DFT results

r²SCAN predicts that CdCuInO<sub>3</sub> [P3m1, No. 156] (5 GPa) has a lattice constant a of 3.278 Å, a unit-cell parameter c of 7.668 Å, a density of 7.883 g/cm^3, an average nearest-neighbor distance ⟨d<sub>NN</sub>⟩ of 2.187 Å, a distance from oxygen to the closest atom in its first coordination shell of 2.122 Å and a distance from O to its farthest first-shell neighbor of 2.464 Å.